amorphous-phase InGaZnO4, Ga atom (bonded to 4 O; 3.89 Å from the defect) at interstitial H (charge -1; as H on metal; nearest metals Zn at 1.7 Å, In at 2.1 Å, Zn at 2.9 Å, Ga at 3.0 Å and In at 3.2 Å) | r2SCAN (remark: such values missed their lab check; a learned potential made the glass; usually not the lowest form at this charge; includes a lasting rearrangement of the glass) | quadrupole coupling C_Q of ⁷¹Ga 9.3 MHz | field-gradient asymmetry η 0.81
amorphous In-Ga-Zn-O (In:Ga:Zn = 4:2:3), Ga atom (bonded to 4 O; 3.78 Å from the defect) at an O vacancy (charge +2; the missing O was bonded to 2 In and 1 Ga; nearest metals In at 2.3 Å, In at 2.3 Å, Ga at 2.4 Å, Zn at 2.6 Å and Zn at 3.4 Å) | HSE06 on r2SCAN geometries (remark: such values missed their lab check; a learned potential made the glass) | quadrupole coupling C_Q of ⁷¹Ga 16.3 MHz
a-In-Ga-O (cation ratio In:Ga = 1:5), Ga atom (bonded to 5 O at 1.90 to 1.95 Å), quenched structure 1, no defects | LAK on r2SCAN geometries (remark: such values missed their lab check; a learned potential made the glass) | quadrupole coupling C_Q of ⁷¹Ga 13.7 MHz
amorphous-phase Ga2O3, Ga atom (bonded to 5 O; to 4 O without the defect; 3.58 Å from the defect) at interstitial H (charge -1; as H on metal; nearest metals Ga at 1.5 Å, Ga at 2.9 Å, Ga at 2.9 Å, Ga at 3.0 Å and Ga at 3.0 Å) | r2SCAN (remark: such values missed their lab check; a learned potential made the glass; usually not the lowest form at this charge; includes a lasting rearrangement of the glass; the sign means little, as η is near 1) | quadrupole coupling C_Q of ⁷¹Ga 17.6 MHz | field-gradient asymmetry η 0.97
a-In-Ga-O (cation ratio In:Ga = 1:1), Ga atom (bonded to 5 O; to 4 O without the defect; 2.54 Å from the defect) at interstitial H (charge -1; as a hydroxyl; nearest metals Ga at 2.5 Å, In at 2.7 Å, Ga at 2.8 Å, In at 3.1 Å and Ga at 3.3 Å) | HSE06 on r2SCAN geometries (remark: such values missed their lab check; a learned potential made the glass; it may ionize in a larger cell; metals trap two of the electrons, and in HSE06 such forms are almost never as stable as charge +1; includes a lasting rearrangement of the glass) | quadrupole coupling C_Q of ⁷¹Ga -17.0 MHz
amorphous In-Ga-Zn-O (In:Ga:Zn = 2:1:3), Ga atom (bonded to 4 O at 1.77 to 1.90 Å), quenched structure 2, no defects | HSE06 on r2SCAN geometries (remark: such values missed their lab check; a learned potential made the glass) | quadrupole coupling C_Q of ⁷¹Ga -15.8 MHz
amorphous In-Ga-Zn-O (In:Ga:Zn = 3:1:1), Ga atom (bonded to 5 O at 1.86 to 2.13 Å), quenched structure 1, no defects | HSE06 on r2SCAN geometries (remark: such values missed their lab check; a learned potential made the glass) | quadrupole coupling C_Q of ⁷¹Ga 12.1 MHz
amorphous In-Ga-Zn oxide (In:Ga:Zn = 2:2:1), Ga atom (bonded to 4 O at 1.83 to 1.91 Å), defect-free, quenched sample 1 | r2SCAN with semicore states (remark: such values missed their lab check; a learned potential made the glass) | quadrupole coupling C_Q of ⁷¹Ga 17.5 MHz
amorphous In-Ga-Zn-O (In:Ga:Zn = 2:1:2), Ga atom (bonded to 4 O; to 5 O without the defect; 3.04 Å from the defect) at interstitial H (charge -1; as H on metal; nearest metals Ga at 1.7 Å, In at 1.9 Å, In at 3.0 Å, Ga at 3.0 Å and In at 3.2 Å) | r2SCAN (remark: such values missed their lab check; a learned potential made the glass; usually not the lowest form at this charge) | quadrupole coupling C_Q of ⁷¹Ga 32.1 MHz | field-gradient asymmetry η 0.27
a-Ga-Zn-O (cation ratio Ga:Zn = 2:1), Ga atom (bonded to 4 O; 2.44 Å from the defect) at an O vacancy holding one H (charge -1; as H on metal; the missing O was bonded to 2 Ga and 2 Zn; nearest metals Ga at 1.1 Å, Ga at 1.7 Å, Zn at 2.5 Å, Ga at 3.2 Å and Zn at 3.4 Å) | LAK on r2SCAN geometries (remark: such values missed their lab check; a learned potential made the glass; metals trap two of the electrons, and in HSE06 such forms are almost never as stable as charge +1; includes a lasting rearrangement of the glass) | quadrupole coupling C_Q of ⁷¹Ga 21.2 MHz
amorphous In-Ga-Zn oxide (In:Ga:Zn = 1:4:1), Ga atom (bonded to 5 O at 1.85 to 2.12 Å), defect-free, quenched sample 2 | r2SCAN with semicore states (remark: such values missed their lab check; a learned potential made the glass) | quadrupole coupling C_Q of ⁷¹Ga 11.8 MHz
amorphous In-Ga-Zn oxide (In:Ga:Zn = 1:2:1), Ga atom (bonded to 4 O; 3.39 Å from the defect) at an O vacancy holding one H (charge +1; as H on metal; the missing O was bonded to 3 Ga; nearest metals Ga at 1.9 Å, Ga at 2.3 Å, Ga at 2.3 Å, Zn at 2.5 Å and Ga at 3.4 Å) | LAK on r2SCAN geometries (remark: such values missed their lab check; a learned potential made the glass) | quadrupole coupling C_Q of ⁷¹Ga 9.7 MHz
amorphous In-Ga-Zn-O (In:Ga:Zn = 1:3:2), Ga atom (bonded to 5 O; 3.72 Å from the defect) at interstitial H (charge -1; as a hydroxyl; nearest metals Ga at 2.4 Å, Zn at 2.5 Å, In at 3.1 Å, Ga at 3.4 Å and Zn at 3.7 Å) | LAK on r2SCAN geometries (remark: such values missed their lab check; a learned potential made the glass; it may ionize in a larger cell; metals trap two of the electrons, and in HSE06 such forms are almost never as stable as charge +1) | quadrupole coupling C_Q of ⁷¹Ga -19.4 MHz
amorphous In-Ga-Zn-O (In:Ga:Zn = 3:1:2), Ga atom (bonded to 4 O; 3.68 Å from the defect) at an O vacancy holding one H (charge -1; as H on metal; the missing O was bonded to 2 In and 1 Ga; nearest metals Ga at 1.8 Å, In at 2.2 Å, In at 2.4 Å, Ga at 3.4 Å and Zn at 3.5 Å) | LAK on r2SCAN geometries (remark: such values missed their lab check; a learned potential made the glass; it may ionize in a larger cell; metals trap two of the electrons, and in HSE06 such forms are almost never as stable as charge +1) | quadrupole coupling C_Q of ⁷¹Ga -14.1 MHz
amorphous In-Ga-Zn-O (In:Ga:Zn = 10:1:1), Ga atom (bonded to 4 O; 3.38 Å from the defect) at an O vacancy holding two H (charge 0; as two H on metals; the missing O was bonded to 3 In; nearest metals In at 1.7 Å, In at 2.3 Å, In at 2.3 Å, In at 3.1 Å and In at 3.6 Å) | HSE06 on r2SCAN geometries (remark: such values missed their lab check; a learned potential made the glass) | quadrupole coupling C_Q of ⁷¹Ga -10.7 MHz
a-In-Ga-O (cation ratio In:Ga = 1:2), Ga atom (neighbours O at 1.87, 1.97, 2.03 and 2.10 Å; H at 1.55 Å; nearest metal Ga at 2.78 Å; 1.55 Å from the defect) at interstitial H (charge -1; as H on metal; nearest metals Ga at 1.5 Å, Ga at 2.2 Å, Ga at 2.8 Å, Ga at 3.1 Å and Ga at 3.7 Å) | HSE06 on r2SCAN geometries (remark: such values missed their lab check; a learned potential made the glass; usually not the lowest form at this charge; includes a lasting rearrangement of the glass) | quadrupole coupling C_Q of ⁷¹Ga -30.4 MHz | field-gradient asymmetry η 0.23
a-In-Ga-O (cation ratio In:Ga = 2:1), Ga atom (bonded to 5 O; 3.04 Å from the defect) at an O vacancy holding two H (charge +2; as one H on metal and a hydroxyl; the missing O was bonded to 4 In; nearest metals In at 2.1 Å, In at 2.2 Å, In at 2.3 Å, In at 2.6 Å and In at 3.6 Å) | HSE06 on r2SCAN geometries (remark: such values missed their lab check; a learned potential made the glass) | quadrupole coupling C_Q of ⁷¹Ga 13.9 MHz
amorphous In-Ga-Zn-O (In:Ga:Zn = 5:1:6), Ga atom (bonded to 4 O at 1.80 to 1.92 Å), quenched structure 4, no defects | LAK on r2SCAN geometries (remark: such values missed their lab check; a learned potential made the glass) | quadrupole coupling C_Q of ⁷¹Ga 22.3 MHz
amorphous In-Ga-Zn-O (In:Ga:Zn = 1:1:2), Ga atom (bonded to 4 O at 1.83 to 1.86 Å), quenched structure 5, no defects | r2SCAN with semicore states (remark: such values missed their lab check; a learned potential made the glass) | quadrupole coupling C_Q of ⁷¹Ga 8.7 MHz
amorphous In-Ga-Zn oxide (In:Ga:Zn = 2:1:1), Ga atom (bonded to 5 O; to 4 O without the defect; 3.49 Å from the defect) at interstitial H (charge -1; as H on metal; nearest metals Zn at 1.6 Å, In at 1.8 Å, In at 3.2 Å, In at 3.4 Å and Ga at 3.5 Å) | HSE06 on r2SCAN geometries (remark: such values missed their lab check; a learned potential made the glass; usually not the lowest form at this charge; includes a lasting rearrangement of the glass) | quadrupole coupling C_Q of ⁷¹Ga 16.1 MHz